First-principles data

r²SCAN+rVV10 gives a surface Si atom (bonded to 3 N, and to C of the adsorbate; 0.2 Å below the adsorbate-free surface's top heavy atom; one of 3 alike) beside reacted AlMe3 (split into Al (on N) and 3 × CH3 (on Si)) on β-Si3N4 (0001) surface without adsorbates (coverage = 0.67/nm2) (remark: the surface is metastable, as it has a lower form; other products may be lower) a min. Si-N bond distance of 1.73 angstrom, a d_max(Si–N) of 1.79 angstrom and a length of the Si-C bond to the adsorbed species of 1.87 angstrom.